Calculated properties

Sn<sub>4</sub>AgPd<sub>2</sub> in R-3m, No. 166, (10-11) surface, film 11.2 angstroms in thickness by r2SCAN+D3(BJ) => average DOS within approximately ±0.2 eV of the Fermi level 0.320 states/eV per atom